Calculated properties

According to CCSD(T)//ωB97X-D3(BJ), the gas-phase protolysis SiH(N(CH3)2)(NH2)2 + NH3 → Si(N(CH3)2)(NH2)3 + H2 (remark: the same calculation in ωB97M-V missed its lab check on activation energies) has a Δ‡H at 298 K (singlet PES, referenced to separated reactants) of 149.8 kJ mol⁻¹.
According to r²SCAN with semicore states, a Ga atom (bonded to 5 O at 1.86 to 1.98 Å) in a-In–Ga–Zn–O with cation ratio In:Ga:Zn = 1:2:1 (no defects, quench #8) (remark: such values missed their lab check; a learned potential made the glass) has a ⁷¹Ga quadrupole coupling constant (C_Q) of 12.4 MHz.
According to rev-vdW-DF2//r²SCAN+rVV10, the reaction OH* + H2O2 → OOH* + H2O (surface group's replacement) on hydroxylated hexagonal La2O3(0001) with a surface OH concentration of 10.0 × 10¹⁴ cm⁻² (surface cell area 1.20 nm²) (remark: not checked against measurements; a higher saddle may lie on the way; the barrier may be largely the molecule's release from another site; the product isn't quite the equation's) has a surface reaction barrier from the adsorbed reactant, E_act of 0.43 eV, a transition state energy with respect to the isolated reactants of -0.74 eV, an activation energy of the reverse reaction starting from the adsorbed products of 0.00 eV and an overall reaction barrier, maximum energy rise from any state to a subsequent state, including product desorption of 0.80 eV.
At the HSE06 level, Zn on Al's site next to interstitial H in alpha-Al2O3 (R-3c) (charge +1, spin 1/2, about C1 symmetry, nucleus: Al with 6 O at 1.84 to 1.95 Å, 1.93 Å from the atom with the most spin) (remark: the isotropic part lacks core polarization) shows an isotropic hyperfine parameter a for ²⁷Al of -15.0 MHz and a ²⁷Al anisotropic hyperfine constant b (A∥ = a + 2b) of 0.97 MHz.
At the r²SCAN+rVV10 level, a surface O atom (bonded to 2 Hf, and to Al of the adsorbate; level with the adsorbate-free surface's top heavy atom) beside intact adsorbed AlCl3 on clean (-111)-oriented monoclinic HfO2 surface (adsorbate coverage of 0.76 per nm²) shows a minimum bond distance r_min(O–Hf) of 2.08 angstrom, a longest O-Hf bond distance of 2.16 angstrom and an O–Al(ads) bond length of 1.74 angstrom.
According to harmonic transition-state theory on RPBE//rev-vdW-DF2, the reaction Al(CH3CH(CH2)CH3)3I* + ZrI3* → Al(CH3CH(CH2)CH3)2I* + Zr(CH3CH(CH2)CH3)I3* on Al-terminated D023-ZrAl3(110) has a common logarithm of the rate constant of the back reaction in s⁻¹ per site, at 300 °C and unit coverages of -2.2.
At the r²SCAN+rVV10 level, the etch step (*N)2(*NH)SiBr + H2O(g) → (*N)2(*NH)Si(OH) + HBr(g) (H2O replacing Br) on β-Si3N4(0001) with a mixed termination of 6.0 NH2 nm⁻² and 6.0 NH nm⁻² (1.50 nm² supercell) shows a ΔZPE for reactant adsorption of 0.1 eV and a zero-point energy correction to the reaction energy from separated reactants to separated products of -0.05 eV.
At the LAK on r²SCAN geometries level, an In atom (bonded to 6 O; 3.10 Å from the defect) at an O vacancy (charge +2; the missing O was bonded to 1 In and 3 Zn; nearest metals Zn at 1.9 Å, Zn at 2.1 Å, In at 2.5 Å, Zn at 2.6 Å and Zn at 3.1 Å) in amorphous In-Ga-Zn oxide (In:Ga:Zn = 2:1:3) (remark: such values missed their lab check, which had only other elements; a learned potential made the glass) shows a ¹¹⁵In NMR quadrupolar coupling parameter C_Q of 140 MHz.
At the transition-state theory on r²SCAN+rVV10 level, the etch step (*Ge)(*GeF)2GeF + H2O(g) → (*Ge)(*GeF)2Ge(OH) + HF(g) (H2O replacing F) on Ge(110) surface with each topmost Ge atom bonded to one F atom (1.36 nm² supercell) (remark: this method missed its lab check on barriers; the products lie above the transition state) shows a decadic logarithm of the barrier-crossing frequency per vacant site in s⁻¹ from the gas at 1 Torr and 25 °C of 4.3, a decadic logarithm of the barrier-crossing frequency per vacant site in s⁻¹ from the gas at 1 Torr and 250 °C of 3.0, a decadic logarithm of the barrier-crossing frequency per vacant site in s⁻¹ from the gas at 1 Torr and 600 °C of 2.3, a common logarithm of the rate coefficient in s⁻¹ for crossing the barrier from the adsorbed state at 25 °C of 5.7, a common logarithm of the rate coefficient in s⁻¹ for crossing the barrier from the adsorbed state at 250 °C of 8.3 and a common logarithm of the rate coefficient in s⁻¹ for crossing the barrier from the adsorbed state at 600 °C of 9.6.
According to rev-vdW-DF2, HfCp2Me2 adsorbed on bare Ru(0001) (coverage 0.99 per nm², intact) (remark: partly dissociated, with a bond stretched by over 18%) has a min. d(Hf–Ru), adsorbate Hf to surface Ru of 2.62 angstrom.
According to HSE06, a Si vacancy near the HfO2/Si(001) interface (1.7 Å inside the Si from Si/HfO2 interface 1 (top (001) face of Si), site with 4 bonds to Si) (remark: one site in one model; the defect moves or rebonds away from this site; includes a wider rearrangement of the stack; not converged with the cell's size; this method missed its lab check) has a U_eff (q = +1) of 0.08 eV and a U_eff (q = 0) of 1.49 eV.
According to HISS, the chlorine-on-oxygen substitutional defect in amorphous indium-gallium-zinc oxide (In:Ga:Zn molar ratio of 1:3:2) (parent site O, CN = 4: Ga (1.89 Å), Zn (1.99, 1.99, 2.00 Å)) (remark: a learned potential made the glass; not checked against measurements; one site in one model; may include the glass's own relaxation; includes a lasting rearrangement of the glass) has a Fermi level, counted upwards from the conduction band minimum, at which the ion takes two electrons and parts into a neutral O vacancy and a distant ion (charge +1) of 0.08 eV.